Simulation summary

Q: What does r2SCAN meta-GGA give for Cu1 Hf1 Ir1 Ti1 (F-43m, cubic)?
A: The average Bader volume of Hf is 12.9 Å³, the average Bader volume of Ti is 10.2 Å³, the average Bader volume of Ir is 25.5 Å³ and the average Bader volume of Cu is 15.2 Å³.

Task: estimate the r2SCAN meta-GGA result for Co2 Nb8 Rh1 Sb4 (I-42m, tetragonal).
Answer: average Bader volume of Nb 15.8 Å³, average Bader volume of Co 13.7 Å³, average Bader volume of Rh 20.5 Å³ and average Bader volume of Sb 24.0 Å³

Task: estimate the r2SCAN meta-GGA result for La4PdSn8 (Pmm2).
Answer: average Bader volume of La 24.3 Å³, average Bader volume of Pd 22.7 Å³ and average Bader volume of Sn 31.6 Å³

Task: estimate the r2SCAN meta-GGA result for Ga1 Mo1 Ti1 (I4/mmm, tetragonal).
Answer: average Bader volume of Ti 11.6 Å³, average Bader volume of Mo 16.8 Å³ and average Bader volume of Ga 19.8 Å³

Task: estimate the r2SCAN meta-GGA result for B5 Na3 O10 Sr1 (P-1, triclinic).
Answer: average Bader volume of Na 8.8 Å³, average Bader volume of Sr 16.7 Å³, average Bader volume of B 1.6 Å³ and average Bader volume of O 17.0 Å³

Task: estimate the r2SCAN meta-GGA result for H1 O3 Ta1 (P1, triclinic).
Answer: average Bader volume of Ta 9.2 Å³, average Bader volume of O 14.9 Å³ and average Bader volume of H 1.6 Å³

Task: estimate the r2SCAN meta-GGA result for Ge1 V1 Zr1 (I4/mmm, tetragonal).
Answer: average Bader volume of Zr 15.5 Å³, average Bader volume of V 13.1 Å³ and average Bader volume of Ge 22.7 Å³

Q: What does r2SCAN meta-GGA give for filled skutterudite BaIr$_4$As$_{12}$?
A: The average Bader volume of Ba is 22.6 Å³, the average Bader volume of Ir is 19.2 Å³ and the average Bader volume of As is 18.6 Å³.

Task: estimate the r2SCAN+U result for As1 Bi1 Mn1 O5 (P-1, triclinic).
Answer: average Bader volume of Bi 20.0 Å³, average Bader volume of Mn 10.3 Å³, average Bader volume of As 7.9 Å³ and average Bader volume of O 14.6 Å³

Q: What does r2SCAN meta-GGA give for Al1 Ba1 Pd2 (R-3m, rhombohedral)?
A: The average Bader volume of Ba is 28.6 Å³, the average Bader volume of Pd is 27.2 Å³ and the average Bader volume of Al is 12.2 Å³.

Task: estimate the r2SCAN+rVV10 result for Ba2SrBi2 (P4/mbm).
Answer: average Bader volume of Ba 31.1 Å³, average Bader volume of Sr 28.6 Å³ and average Bader volume of Bi 58.7 Å³

Q: What does r2SCAN+rVV10 give for ordered Rb$_2$Te$_{0.5}$Se$_{0.5}$ (P4/mmm, tetragonal)?
A: The average Bader volume of Rb is 32.5 Å³, the average Bader volume of Te is 67.6 Å³ and the average Bader volume of Se is 55.6 Å³.

Task: estimate the r2SCAN+U result for Bi1 Fe1 Mg2 O6 (R3, rhombohedral).
Answer: average Bader volume of Bi 12.8 Å³, average Bader volume of Mg 4.7 Å³, average Bader volume of Fe 8.0 Å³ and average Bader volume of O 13.5 Å³

Task: estimate the r2SCAN meta-GGA result for Al9 Ca3 Zn2 (Immm, orthorhombic).
Answer: average Bader volume of Ca 14.0 Å³, average Bader volume of Zn 21.5 Å³ and average Bader volume of Al 21.2 Å³

Q: What does r2SCAN meta-GGA give for Ba1 Sr2 Zn2 (C2/c, monoclinic)?
A: The average Bader volume of Ba is 37.7 Å³, the average Bader volume of Sr is 37.6 Å³ and the average Bader volume of Zn is 41.4 Å³.

Q: What does r2SCAN meta-GGA give for Ni2In-type calcium dihydride?
A: The average Bader volume of Ca is 13.0 Å³ and the average Bader volume of H is 10.1 Å³.

Q: What does r2SCAN+rVV10 give for Cs1 Gd1 Po3 Zn1 (Cmcm, orthorhombic)?
A: The average Bader volume of Cs is 39.6 Å³, the average Bader volume of Gd is 19.4 Å³, the average Bader volume of Zn is 18.2 Å³ and the average Bader volume of Po is 50.4 Å³.

Task: estimate the r2SCAN meta-GGA result for Zr2AgZn (P4mm).
Answer: average Bader volume of Zr 19.1 Å³, average Bader volume of Ag 21.2 Å³ and average Bader volume of Zn 17.1 Å³

Task: estimate the r2SCAN meta-GGA result for Cr1 H6 K2 Li1 (P-3m1, trigonal).
Answer: average Bader volume of K 22.5 Å³, average Bader volume of Li 3.4 Å³, average Bader volume of Cr 11.2 Å³ and average Bader volume of H 13.3 Å³

Task: estimate the r2SCAN meta-GGA result for Au1 In1 Mn1 Pd1 (F-43m, cubic).
Answer: average Bader volume of Mn 11.9 Å³, average Bader volume of Pd 18.9 Å³, average Bader volume of Au 21.6 Å³ and average Bader volume of In 15.8 Å³

Q: What does r2SCAN meta-GGA give for In3 Ir5 (Cmmm, orthorhombic)?
A: The average Bader volume of Ir is 17.9 Å³ and the average Bader volume of In is 13.1 Å³.

Q: What does r2SCAN meta-GGA give for B1 La1 Ni2 Ru1 (P4/mmm, tetragonal)?
A: The average Bader volume of La is 18.4 Å³, the average Bader volume of Ni is 13.2 Å³, the average Bader volume of Ru is 17.3 Å³ and the average Bader volume of B is 8.5 Å³.

Task: estimate the r2SCAN meta-GGA result for ordered PdGa$_{0.25}$Al$_{0.75}$ (R-3m, rhombohedral).
Answer: average Bader volume of Pd 20.5 Å³, average Bader volume of Ga 12.3 Å³ and average Bader volume of Al 6.6 Å³

Task: estimate the r2SCAN meta-GGA result for LiBaAgAs2 (I-4m2).
Answer: average Bader volume of Li 3.8 Å³, average Bader volume of Ba 26.6 Å³, average Bader volume of Ag 22.5 Å³ and average Bader volume of As 30.4 Å³

Q: What does r2SCAN meta-GGA give for Ba4 Ca8 Sr1 (R-3m, rhombohedral)?
A: The average Bader volume of Ba is 45.1 Å³, the average Bader volume of Sr is 33.8 Å³ and the average Bader volume of Ca is 53.9 Å³.

Q: What does r2SCAN meta-GGA give for Pt1 Zn1 Zr2 (Amm2, orthorhombic)?
A: The average Bader volume of Zr is 15.2 Å³, the average Bader volume of Pt is 26.0 Å³ and the average Bader volume of Zn is 19.4 Å³.

Q: What does r2SCAN meta-GGA give for Ba2 P4 Pd5 (Fmmm, orthorhombic)?
A: The average Bader volume of Ba is 26.2 Å³, the average Bader volume of Pd is 18.9 Å³ and the average Bader volume of P is 18.3 Å³.

Q: What does r2SCAN meta-GGA give for Cu1 La2 Mn1 S5 (Cmc2$_1$, orthorhombic)?
A: The average Bader volume of La is 20.3 Å³, the average Bader volume of Cu is 12.6 Å³, the average Bader volume of Mn is 10.9 Å³ and the average Bader volume of S is 24.7 Å³.

Q: What does r2SCAN+rVV10 give for Cl1 H6 N2 Rb1 (Ibam, orthorhombic)?
A: The average Bader volume of Rb is 26.9 Å³, the average Bader volume of N is 18.2 Å³, the average Bader volume of H is 3.7 Å³ and the average Bader volume of Cl is 33.0 Å³.

Task: estimate the r2SCAN meta-GGA result for La2YSbO7 (Imma).
Answer: average Bader volume of La 18.5 Å³, average Bader volume of Y 12.5 Å³, average Bader volume of Sb 9.2 Å³ and average Bader volume of O 14.6 Å³

Task: estimate the r2SCAN meta-GGA result for Sc3Fe7Ga2 (R-3m).
Answer: average Bader volume of Sc 11.4 Å³, average Bader volume of Fe 15.7 Å³ and average Bader volume of Ga 16.0 Å³

Task: estimate the r2SCAN meta-GGA result for Cu8 Ga1 Zn2 (C2/m, monoclinic).
Answer: average Bader volume of Cu 12.0 Å³, average Bader volume of Zn 11.9 Å³ and average Bader volume of Ga 12.7 Å³